DFT results

Task: estimate the DFT (r2SCAN) result for P_Zn in ordered Mg0.125Zn0.875Se [No. 216] (ordered alloy, 24g site, 4 Se neighbours at a mean 2.46 Å).
Answer: P–Se nearest-neighbour bond length for charge +3 2.26 Å, displacement of P from the lattice site in charge state +3 0.02 Å, P–Se nearest-neighbour bond length for charge +2 2.37 Å, displacement of P from the lattice site in charge state +2 0.01 Å, P–Se nearest-neighbour bond length for charge +1 2.46 Å and displacement of P from the lattice site in charge state +1 0.06 Å